- P63/mmc C(0001) on P42/mnm SnO2(110), fit 2: r2SCAN+rVV10 with HSE06 band edges (remark: this method failed a lab check: a barrier's change between two metals on one substrate) electron barrier -0.155 eV, hole barrier 3.01 eV
- film of orthorhombic MgTi2O5(001) on rhombohedral InF3(01-12): r2SCAN+rVV10 shortest distance across 1.96 Å, interface dipole -3.99 eV
- SnSe2 monolayer supported on Nb2CS2: r2SCAN+rVV10 with HSE06 band edges (remark: this method failed a lab check: a barrier's change between two contacts, against spectra) electron barrier 0.631 eV, hole barrier 0.804 eV
- film of orthorhombic CaSO4(010) on cubic C(100): r2SCAN+rVV10 work of separation 0.313 J/m², shortest distance across 2.63 Å, interface dipole -0.0180 eV
- interface of Ge with Si0.3125Ge0.6875 grown on Ge(001): HSE06 + spin-orbit coupling electron barrier from the first layer into the second -0.151 eV, hole barrier from the first layer into the second 0.189 eV, theoretical first layer's gap 0.716 eV, theoretical second layer's gap 0.753 eV
- ordered K0.5Li0.5Si2N3 [Cm]: DFT (r2SCAN) density 3.09 g/cm³, cohesive energy 5.32 eV/atom
- film of fcc Pt(110) on monoclinic PrCuS2(001), coincidence cell 2: r2SCAN+rVV10 shortest distance across 2.25 Å, interface dipole 0.620 eV
- Pbcn MgNb2O6(100) on Cmcm Ta3N5(110): r2SCAN+rVV10 with HSE06 band edges valence offset (film less substrate) -1.91 eV, conduction offset (film less substrate) 1.04 eV
- Bi2Se3 monolayer supported on Ru(11-20): r2SCAN+rVV10 (remark: the sheet didn't stay whole) unrelaxed work of separation 4.84 J/m², spacing 1.38 Å, work function of the contact 4.48 eV, change of vacuum level on adding the sheet 0.588 eV
- film of rhombohedral Fe2O3(0001) on antifluorite Na2Te(111): r2SCAN+rVV10 work of separation 1.59 J/m², shortest distance across 2.34 Å, interface dipole 1.93 eV
- R-3c Fe2O3(0001) on R-3c Ga2O3(0001): r2SCAN+rVV10 with HSE06 band edges valence offset (film less substrate) 0.837 eV, conduction offset (film less substrate) -0.354 eV
- TiN(001)/SiO2(0001) (quartz structure): r2SCAN+rVV10 with HSE06 band edges electron barrier 0.706 eV
- ScNbBC [Cmcm]: DFT (r2SCAN) shear modulus 132 GPa, Young's modulus 325 GPa
- film of cubic LaZn(100) on monoclinic B4C(010): r2SCAN+rVV10 shortest distance across 2.09 Å
- film of perovskite NdScO3(101) on orthorhombic CsPbBr3(010): r2SCAN+rVV10 work of separation 1.12 J/m², shortest distance across 2.17 Å, interface dipole -2.03 eV
- β-In0.25Ga1.75O3/β-Al0.25In0.5Ga1.25O3 on β-In0.25Ga1.75O3(010): a dielectric-dependent hybrid + spin-orbit coupling (remark: this method failed a lab check: barrier for holes) hole barrier from the first layer into the second -0.142 eV
- SnSe monolayer supported on RhTe2: r2SCAN+rVV10 unrelaxed work of separation 0.422 J/m², spacing 3.18 Å, work function of the contact 5.19 eV, change of vacuum level on adding the sheet -0.529 eV
- F-43m BeTe(110) on C2/m Ga2O3(100): r2SCAN+rVV10 with HSE06 band edges valence offset (film less substrate) 3.55 eV, conduction offset (film less substrate) 1.76 eV
- erbium monosilicide (ErSi) [Cmcm], partner: Al(001): DFT (r2SCAN) work of adhesion to Al(001) by r2SCAN 1.87 J/m², wetting ratio with Al(001) by r2SCAN 0.87, energy of the interface with Al(001) by r2SCAN 0.38 J/m²
- hexagonal AlN(10-10) with a tetragonal HfH2(112) overlayer, coincidence cell 2: r2SCAN+rVV10 with HSE06 band edges (remark: this method failed a lab check: a barrier's change between two metals on one substrate) electron barrier 1.83 eV, hole barrier 3.81 eV
- BeZnGe2As4 [I-4]: DFT (r2SCAN) bulk modulus 73 GPa
- phosphorene monolayer supported on Mg(0001): r2SCAN+rVV10 unrelaxed work of separation 0.768 J/m², spacing 2.64 Å, work function of the contact 3.84 eV, change of vacuum level on adding the sheet 0.653 eV
- β-Al0.5In0.25Ga1.25O3/β-Al1.5In0.25Ga0.25O3 on β-Al0.5In0.25Ga1.25O3(010): a dielectric-dependent hybrid + spin-orbit coupling (remark: this method failed a lab check: barrier for holes) hole barrier from the first layer into the second 0.269 eV
- interface of GaP0.3125Sb0.6875 with Ge grown on In0.25Ga0.75As(110): HSE06 + spin-orbit coupling hole barrier from the first layer into the second -0.0486 eV, theoretical first layer's gap 0.737 eV, theoretical second layer's gap 0.340 eV
- interface of KTaO3 with NaSbO3 grown on SrTiO3(001): a dielectric-dependent hybrid + spin-orbit coupling (remark: this method failed a lab check: barrier for electrons) electron barrier from the first layer into the second -1.05 eV
- film of hexagonal InN(11-20) on trigonal BaZnO2(01-12): r2SCAN+rVV10 work of separation 1.74 J/m², shortest distance across 1.98 Å, interface dipole 0.450 eV
- Hf3SiC2 [P63/mmc]: DFT (r2SCAN) shear modulus 137 GPa, Young's modulus 332 GPa
- infinite-layer SrCuO2 [P4/mmm]: DFT (r2SCAN) density 5.78 g/cm³, energy above competing phases 9 meV/atom, cohesive energy 4.77 eV/atom; vs lab value: SrCuO2 (Cmcm): density 5.32 g/cm³ (single crystal, X-ray density)
- P63mc GaN(10-10) on Pmn21 Cu2HgSiS4(110): r2SCAN+rVV10 with HSE06 band edges valence offset (film less substrate) -1.14 eV, conduction offset (film less substrate) 0.421 eV
- film of tetragonal CdZnTe2(112) [zincblende (110)] on orthorhombic Rb2PtS2(011): r2SCAN+rVV10 work of separation 0.389 J/m², shortest distance across 2.50 Å, interface dipole 2.70 eV
- film of hexagonal LaCu2(10-11) on cubic BaSnO3(100): r2SCAN+rVV10 (remark: this method failed a lab check: work of separation) work of separation 2.89 J/m²
- orthorhombic CsPbBr3(010) covered by cubic KZnF3(100): r2SCAN+rVV10 with HSE06 band edges valence offset (film less substrate) -3.26 eV, conduction offset (film less substrate) 1.45 eV